DFT results

Formula & Space group & System & Theory & Remark & Result \\
\hline
Cd3InGa8 & P-4m2 & - & r2SCAN & - & mean atomic volume 20.6 Å³/atom \\
NbNa$_2$O$_3$F & #107 & - & r2SCAN & without LO-TO splitting & maximum zone-center phonon frequency (no LO-TO splitting) 819 cm⁻¹ \\
Ge$_3$Si$_2$C & #156 & -0.5% (10-10) biaxial strain & LDA & - & theoretical band gap 0.00 eV \\
Cr$_2$VSiC$_4$ & #156 & - & HSE06 & - & elastic stiffness constant C$_{33}$ 294.4 GPa; elastic stiffness constant C$_{44}$ 75.18 GPa; Poisson's ratio ν$_H$ in the Hill approximation 0.341; polycrystalline longitudinal elastic wave velocity v$_l$ 8.546 km s⁻¹; polycrystalline transverse sound velocity 4.201 km s⁻¹; θ$_D$ from elastic constants 647.6 K \\
ordered BaS$_{0.5}$Te$_{0.5}$ & #160 & - & r2SCAN & - & lowest zone-centre optic mode frequency (negative when imaginary) 67.28 cm⁻¹; lattice thermal conductivity at 300 K, averaged over x, y and z 2.528 W/(m K); lattice thermal conductivity perpendicular to the c axis at 300 K 2.515 W/(m K); κ$_{ph}$ ∥ c at 300 K 2.554 W/(m K); orientation-averaged phonon thermal conductivity at 300 K for isotopically pure material 2.550 W/(m K) \\
BaAgGaSn2 & I-4m2 & - & PBEsol & - & formation energy -0.43 eV atom⁻¹ \\
triclinic Sb2OSeS & P1 & - & PBEsol & - & compression modulus 26 GPa \\
TiAl3-type InPd$_3$ & - & - & PET-OMAD-S (machine-learned potential) & - & mean atomic volume 15.6 Å³/atom \\